We ran r²SCAN on In₂C₃ (space group #12) (remark: without LO-TO splitting) and found that its highest optical phonon frequency at Γ is 1747 cm⁻¹. When ScPt₂Ga (space group #139) is calculated with GGA-PBEsol (remark: without LO-TO splitting), the highest optical phonon frequency at Γ is 276 cm⁻¹. We ran PET-MAD-S 1.6 (machine-learned potential) on Mg₂CdZn₂Te₅ (space group #119) (remark: without LO-TO splitting) and found that its highest optical phonon frequency at Γ is 304 cm⁻¹. When Ca₃Al₂As₄ (space group #15) (ε_biax = +1.2% in the (010) plane) is calculated with r²SCAN (remark: without LO-TO splitting), the highest optical phonon frequency at Γ is 362 cm⁻¹.